Task: estimate the LDA (VWN) result for ScPt2Zn2Ga2 [R-3m].
Answer: density of states within about 0.2 eV of the Fermi level 0.463 states/eV per atom

Task: estimate the DFT-r2SCAN result for Ta$_{2}$Si(100) surface [Pnma, orthorhombic] (10.1 Å film).
Answer: density of states within about 0.2 eV of the Fermi level 0.580 states/eV per atom